Within r2SCAN+rVV10, KNaIrCl6 (P-31c) is found to have an absolute value of the spin moment μ_S at the Ir site (SOC included) of 0.07 μB.

V₂IrSrO₈ (No. 164) was studied in DFT-r2SCAN, where its absolute value of the spin moment μ_S at the Ir site (SOC included) equals 0.12 μB.

Within r2SCAN+rVV10, BiFeO (P2/c) is found to have an absolute value of the spin moment μ_S at the Fe site (SOC included) of 3.26 μB.

Within DFT-r2SCAN, IrLi₃F₇ (No. 8) is found to have an absolute value of the spin moment μ_S at the Ir site (SOC included) of 0.09 μB and a net spin magnetisation including spin-orbit coupling of 0.18 μB per formula unit.

Y5CoSb2 (Pnma) was studied in r2SCAN+rVV10, where its absolute value of the spin moment μ_S at the Co site (SOC included) equals 1.07 μB.

Within DFT-r2SCAN, PuMgBa₂O₆ (No. 225) is found to have an absolute value of the spin moment μ_S at the Pu site (SOC included) of 0.21 μB.

Within r2SCAN+rVV10, IrCs₂Br₂F₄ (No. 139) is found to have an absolute value of the spin moment μ_S at the Ir site (SOC included) of 0.25 μB and a net spin magnetisation including spin-orbit coupling of 0.44 μB per formula unit.

Within DFT-r2SCAN, Hg₃LiRb₂F₁₂ (No. 148) is found to have an absolute value of the spin moment μ_S at the Hg site (SOC included) of 0.32 μB, an absolute value of the spin moment μ_S at the F site (SOC included) of 0.16 μB and a net spin magnetisation including spin-orbit coupling of 2.92 μB per formula unit.